{"formula": "LiIn2", "sg": "P-3m1", "xc": "PET-OMat-S (machine-learned potential)", "formation energy from the elements [eV atom⁻¹]": -0.19}
{"formula": "anatase IrO2", "sg": "I41/amd", "xc": "DFT (PBEsol)", "formation energy from the elements [eV atom⁻¹]": -0.59, "measured": "IrO2 (P42/mnm): formation enthalpy = -242 kJ/mol"}
{"formula": "β-PdZn", "sg": "P4/mmm", "xc": "DFT (PBE)", "formation energy from the elements [eV atom⁻¹]": -0.55}
{"formula": "Mg2SnGeO6", "sg": "R3", "xc": "LAK", "remark": "doubtful: it includes the strain energy of another functional's geometry", "formation energy from the elements [eV atom⁻¹]": -2.39}
{"formula": "Co2FeNi", "sg": "P-6m2", "xc": "DFT (r2SCAN)", "remark": "doubtful: it includes the strain energy of another functional's geometry", "formation energy from the elements [eV atom⁻¹]": 0.03}
{"formula": "Ag3Sn4", "sg": "I4/mmm", "xc": "DFT (LDA)", "remark": "doubtful: it includes the strain energy of another functional's geometry", "formation energy from the elements [eV atom⁻¹]": 0.05}
{"formula": "Ag3Ga3TaY", "sg": "P-4m2", "xc": "MS2", "remark": "doubtful: it includes the strain energy of another functional's geometry", "formation energy from the elements [eV atom⁻¹]": -0.14}
{"formula": "BrCuPSb", "sg": "P3m1", "xc": "PBE+D3(BJ)", "formation energy from the elements [eV atom⁻¹]": -0.14}
{"formula": "C2HfSi", "sg": "P63mc", "xc": "DFT (PBEsol)", "formation energy from the elements [eV atom⁻¹]": -0.04}
{"formula": "CoCu9Pt2", "sg": "P4/mmm", "xc": "DFT (PBEsol)", "formation energy from the elements [eV atom⁻¹]": -0.02}
{"formula": "Ag2I2Li2O", "sg": "I4/mmm", "xc": "PBEsol+D3", "formation energy from the elements [eV atom⁻¹]": -0.99}
{"formula": "RuBiO3", "sg": "Pm-3m", "xc": "DFT (PBEsol)", "formation energy from the elements [eV atom⁻¹]": -0.77}
{"formula": "La4PdCoO8", "sg": "C2/m", "xc": "DFT (r2SCAN)", "remark": "doubtful: it includes the strain energy of another functional's geometry", "formation energy from the elements [eV atom⁻¹]": -2.77}
{"formula": "Cs3NbAl2Ge3", "sg": "P-62m", "xc": "PET-OMat-S (machine-learned potential)", "formation energy from the elements [eV atom⁻¹]": 0.16}
{"formula": "C4SiTa6Ti", "sg": "P-6m2", "xc": "MACE-MPA-0 (machine-learned potential)", "formation energy from the elements [eV atom⁻¹]": -0.52}
{"formula": "CoLaP3", "sg": "C2/m", "xc": "DFT (PBE)", "remark": "doubtful: it includes the strain energy of another functional's geometry", "formation energy from the elements [eV atom⁻¹]": -0.51}
{"formula": "Ge13Sn3", "sg": "Cm", "xc": "PET-OMat-S (machine-learned potential)", "formation energy from the elements [eV atom⁻¹]": 0.04}
{"formula": "MoS2Se6Sn3", "sg": "P3m1", "xc": "rev-vdW-DF2", "formation energy from the elements [eV atom⁻¹]": -0.21}
{"formula": "GeNb2O8Zr", "sg": "Pmm2", "xc": "DFT (PBE)", "remark": "doubtful: it includes the strain energy of another functional's geometry", "formation energy from the elements [eV atom⁻¹]": -2.39}
{"formula": "In2CdSnO4", "sg": "P4mm", "xc": "optB88-vdW", "remark": "doubtful: it includes the strain energy of another functional's geometry", "formation energy from the elements [eV atom⁻¹]": -1.12}
{"formula": "MoIr", "sg": "P-3m1", "xc": "DFT (PBE)", "formation energy from the elements [eV atom⁻¹]": 0.10}
{"formula": "Al3HgLa", "sg": "I4mm", "xc": "DFT (PBE)", "formation energy from the elements [eV atom⁻¹]": -0.40}
{"formula": "HfO6SnZn2", "sg": "R3", "xc": "DFT (PBE)", "formation energy from the elements [eV atom⁻¹]": -2.08}
{"formula": "HfMoN2", "sg": "P-3m1", "xc": "PET-OMat-S (machine-learned potential)", "formation energy from the elements [eV atom⁻¹]": -0.89}